DFT results

Formula, Space group, System, Functional, Remark, Result
monoclinic Ga₃In₂AlN₆, C2/m, -, DFT (PBE), doubtful: the cell and its end members may not have kept one structure, mixing enthalpy with respect to R3̄m InGaN₂ and R3̄m AlGaN₂ 46.85 meV atom⁻¹
rhombohedral Zn₃S₂Se, R3m, "Cl at the S position (Cl_S) (site 2 of 4), 25% Cl", DFT (r2SCAN), -, unit-cell parameter a 3.882 Å; lattice parameter c 60.02 Å; average distance from the dopant site to its 4 nearest neighbors 2.658 Å; atomic volume change ΔΩ/Ω_0 5.738 %
Mg2CaCl6, -, sheet, DFT (r2SCAN), -, unit-cell parameter a 3.764 Å; unit-cell parameter b 19.73 Å; average nearest-neighbor distance 2.525 Å; thickness t measured between outermost atomic centres 2.855 Å; average distance from Ca to its 6 nearest neighbors 2.717 Å
MoPBr, -, 2D sheet, hybrid DFT (HSE06), doubtful, valence band maximum below the vacuum level 3.7 eV